r2SCAN run on K2O2 in P-62m finished: shear modulus μ = 17 GPa, Young's modulus (Y) = 43 GPa
r2SCAN+rVV10 run on FeZr3Ru2Te3 in Imm2 finished: shear modulus μ = 72 GPa, Young's modulus (Y) = 186 GPa
r2SCAN run on K2Sc12Ge3S12 in C2/m finished: shear modulus μ = 39 GPa, Young's modulus (Y) = 96 GPa
r2SCAN run on NaAgSi2O3Se2 in P2 finished: shear modulus μ = 10 GPa, Young's modulus (Y) = 26 GPa
r2SCAN run on W2O3(BO3)2 in R-3c finished: shear modulus μ = 29 GPa, Young's modulus (Y) = 65 GPa
r2SCAN run on Yb3AsN in Pnma finished: shear modulus μ = 35 GPa, Young's modulus (Y) = 90 GPa
r2SCAN run on Nd2ThPt2 in C2/m finished: shear modulus μ = 24 GPa, Young's modulus (Y) = 64 GPa
r2SCAN run on SnF3 in C2/c finished: shear modulus μ = 15 GPa, Young's modulus (Y) = 33 GPa